DFT results

Compound & Space group & Case & Functional & Remark & Specific surface energy [J/m2] \\
\hline
Au7Cu2 & P-62m & (10-10) surface, 6.7 Å film & r2SCAN & - & 1.2 \\
ordered Sr0.5Ca1.5Zn(101) slab & P4/mmm & 14.3 Å slab & r2SCAN+D3(BJ)-ATM & doubtful: it includes the strain energy of another functional's geometry & 0.8 \\
ZrSi2-type hafnium digermanide(100) slab & - & 9.5 Å slab & PET-OMat-S (machine-learned potential) & doubtful: the cell's symmetry or starting geometry may have kept it from a lower structure & 1.5 \\
Rb2VF2Cl4 & C2/m & (110) surface, 22.4 Å film & LDA+U & doubtful: it includes the strain energy of another functional's geometry & 0.1 \\